At the r2SCAN meta-GGA level, Mg2SnZnO4 (P2/m) (at 8 gigapascals) shows an electron band mass of 0.43 m_e.

According to HSE06 hybrid DFT, NbSnPtSe6 (R3) (fixed NbSnPtS6 cell) has a computed energy band gap of 0.00 eV.

At the PET-OMat-S (machine-learned potential) level, Zr6CN4O (C2) (ε_biax = +3% in the (001) plane, all other strains zero) shows a strain energy Es of 32.61 meV per atom and an average in-plane stress (tensile positive) of 13.38 GPa.

According to r2SCAN meta-GGA, Ca2LaPt2PdGa3 (Amm2) (at 3 gigapascals) has a length of lattice vector a of 4.096 angstrom, a unit-cell parameter b of 12.33 angstrom, a unit cell dimension c of 7.066 angstrom, a ρ_calc of 8.607 g/cm³ and a mean nearest-neighbour (NN) spacing of 2.749 angstrom.